Computed values

| Formula | Space group | Method | Magnetization M [μ_B/atom] |
|---|---|---|---|
| monoclinic CsTlI4 | P2_1/c, no. 14 | r²SCAN+rVV10 | 0.0 |
| orthorhombic Pd6SiAs | Pmc2_1, no. 26 | r2SCAN meta-GGA | 0.0 |
| PdCu3In2 | P-3m1 | r2SCAN meta-GGA | 0.0 |
| orthorhombic Zr2Ga3 | Fdd2, no. 43 | r2SCAN meta-GGA | 0.0 |